Q: What does RPBE//r2SCAN+rVV10 give for the reaction SiHCl(g) → SiHCl* (addition to dangling bonds; the Si atom bridges the two sites) at the two atoms of one dimer (bare Si and bare Si) on otherwise H-covered Si(001)-2×1 (2.36 nm² cell) (remark: not checked against measurements; one of the step's bonds has already formed)?
A: The reactant adsorption energy (negative if bound) is -1.24 eV.